formula, symmetry, case, method, remark, mean Fermi velocity ⟨vF⟩ [10⁵ m/s]
hexagonal Rh, No. 194, -2% (0001) biaxial strain, vdW-DF2, doubtful, 3.683